## RbTl2NbSe4 [I-42m], at 3 GPa
GGA-PBEsol results
lowest optical phonon at the zone centre (negative if imaginary): 21.62 cm⁻¹

## LuOH [R-3m]
r²SCAN results
lowest optical phonon at the zone centre (negative if imaginary): 95.77 cm⁻¹
mean electronic relative permittivity: 4.573
long-wavelength refractive index (mean over directions): 2.138
birefringence (extraordinary less ordinary index): -0.068